gas-phase dissociative electron attachment e⁻ + Y(NEtMe)2(OH) → Y(NEtMe)2⁻ + OH | B2GP-PLYP-D3(BJ)//ωB97X-D3(BJ) (remark: not checked against measurements) | thermochemical threshold E_th(0 K): 4.74 eV
the gas-phase ion-pair formation e⁻ + PCl2(hmds) → PCl(hmds)⁺ + Cl⁻ + e⁻, hmds: bis(trimethylsilyl)amido | r2SCAN-D4//ωB97X-D3(BJ) (remark: not checked against measurements) | thermochemical threshold E_th(0 K): 6.21 eV
gas-phase dissociative ionization e⁻ + V(NtBu)H3 → V(NtBu)H2⁺ (rearranged) + H + 2 e⁻ | CCSD(T)//ωB97X-D3(BJ) (remark: not checked against measurements; some of this molecule's thresholds have a large triples correction) | thermochemical threshold E_th(0 K): 8.92 eV
gas-phase dissociative electron attachment e⁻ + Sn(OH)(iPr-amd) → Sn(OH) + iPr-amd⁻, iPr-amd: N,N'-diisopropylacetamidinato | B2GP-PLYP-D3(BJ)//ωB97X-D3(BJ) (remark: not checked against measurements) | thermochemical threshold E_th(0 K): 1.79 eV
the gas-phase dissociative ionization e⁻ + Mn(OH)(CO)3 → Mn(CO)3⁺ + OH + 2 e⁻ | CCSD(T)//ωB97X-D3(BJ) (remark: not checked against measurements; some of this molecule's thresholds have a large triples correction) | thermochemical threshold E_th(0 K): 11.31 eV
gas-phase dissociative ionization e⁻ + MgCp(OSiMe3) → MgCp + OSiMe3⁺ (rearranged) + 2 e⁻ | B2GP-PLYP-D3(BJ)//ωB97X-D3(BJ) (remark: not checked against measurements) | thermochemical threshold E_th(0 K): 10.98 eV
the gas-phase dissociative electron attachment e⁻ + BMe2(tBu) → BMe2⁻ + tBu | B2GP-PLYP-D3(BJ)//ωB97X-D3(BJ) (remark: not checked against measurements) | thermochemical threshold E_th(0 K): 3.93 eV
the gas-phase dissociative ionization e⁻ + Mo(NtBu)(NH2) → Mo(NH2)⁺ + NtBu + 2 e⁻ | CCSD(T)//ωB97X-D3(BJ) (remark: not checked against measurements) | thermochemical threshold E_th(0 K): 11.70 eV
gas-phase dissociative electron attachment e⁻ + SbMe2(NHtBu) → SbMe2 + NHtBu⁻ | B2GP-PLYP-D3(BJ)//ωB97X-D3(BJ) (remark: not checked against measurements) | thermochemical threshold E_th(0 K): 1.83 eV
gas-phase dissociative ionization e⁻ + TeMePh → TeMe⁺ + Ph + 2 e⁻ | CCSD(T)//ωB97X-D3(BJ) (remark: not checked against measurements) | thermochemical threshold E_th(0 K): 11.03 eV
ZrCl4⁺ + AsH3 + 2e⁻ channel in electron ionization of gas-phase ZrCl4(AsH3) | CCSD(T)//ωB97X-D3(BJ) (remark: not checked against measurements) | thermochemical threshold E_th(0 K): 11.67 eV
gas-phase ion-pair formation e⁻ + GeH(OMe)3 → Ge(OMe)3⁺ + H⁻ + e⁻ | CCSD(T)//ωB97X-D3(BJ) (remark: not checked against measurements) | thermochemical threshold E_th(0 K): 9.82 eV
gas-phase ion-pair formation e⁻ + NbCl4(NEtMe) → NbCl4⁻ + NEtMe⁺ (rearranged) + e⁻ | r2SCAN-D4//ωB97X-D3(BJ) (remark: not checked against measurements) | thermochemical threshold E_th(0 K): 5.41 eV
gas-phase dissociative electron attachment e⁻ + Mn(OH)(hfac) → Mn(hfac) + OH⁻, hfac: hexafluoroacetylacetonato | B2GP-PLYP-D3(BJ)//ωB97X-D3(BJ) (remark: not checked against measurements) | thermochemical threshold E_th(0 K): 2.57 eV
gas-phase dissociative ionization e⁻ + B(iPr)3 → B(iPr)2 + iPr⁺ + 2 e⁻ | PBE0-D3(BJ)//ωB97X-D3(BJ) (remark: not checked against measurements) | thermochemical threshold E_th(0 K): 11.26 eV
gas-phase dissociative electron attachment e⁻ + VCl3(NMe2) → VCl2(NMe2) + Cl⁻ | CCSD(T)//ωB97X-D3(BJ) (remark: not checked against measurements; some of this molecule's thresholds have a large triples correction; spin-contaminated) | thermochemical threshold E_th(0 K): 0.01 eV
gas-phase ion-pair formation e⁻ + Ti(OMe)4(SMe2) → Ti(OMe)4⁻ + Me2S⁺ + e⁻ | PBE0-D3(BJ)//ωB97X-D3(BJ) (remark: not checked against measurements) | thermochemical threshold E_th(0 K): 8.43 eV
gas-phase dissociative electron attachment e⁻ + Hf(NMe2)3(NSi2H6) → Hf(NMe2)2(NSi2H6)⁻ + NMe2 | r2SCAN-D4//ωB97X-D3(BJ) (remark: not checked against measurements) | thermochemical threshold E_th(0 K): 3.33 eV
the gas-phase dissociative ionization e⁻ + CoCp(PMe3) → CoCp + PMe3⁺ + 2 e⁻ | r2SCAN-D4//ωB97X-D3(BJ) (remark: not checked against measurements) | thermochemical threshold E_th(0 K): 9.82 eV
gas-phase dissociative electron attachment e⁻ + Zr(NMe2)3(OSiH3) → Zr(NMe2)3 + SiH3O⁻ | r2SCAN-D4//ωB97X-D3(BJ) (remark: not checked against measurements) | thermochemical threshold E_th(0 K): 2.55 eV
gas-phase dissociative electron attachment e⁻ + CrO2(OH)(OtBu) → CrO(OH)(OtBu) + O⁻ | B2GP-PLYP-D3(BJ)//ωB97X-D3(BJ) (remark: not checked against measurements; the double hybrid and the other functionals disagree; spin-contaminated) | thermochemical threshold E_th(0 K): 4.80 eV
gas-phase dissociative ionization e⁻ + ScCl2(SMe) → ScCl2 + SMe⁺ (rearranged) + 2 e⁻ | ωB97M-V//ωB97X-D3(BJ) (remark: not checked against measurements; unsure, as CCSD(T) disagrees) | thermochemical threshold E_th(0 K): 11.46 eV
the gas-phase dissociative ionization e⁻ + Y(NH2)(NMe2)2 → Y(NMe2)2 + NH2⁺ + 2 e⁻ | CCSD(T)//ωB97X-D3(BJ) (remark: not checked against measurements) | thermochemical threshold E_th(0 K): 15.27 eV
gas-phase dissociative electron attachment e⁻ + CoCp(CO)(CNMe) → Co(CO)(CNMe) + Cp⁻, CNMe: methyl isocyanide | B2GP-PLYP-D3(BJ)//ωB97X-D3(BJ) (remark: not checked against measurements; spin-contaminated) | thermochemical threshold E_th(0 K): 1.73 eV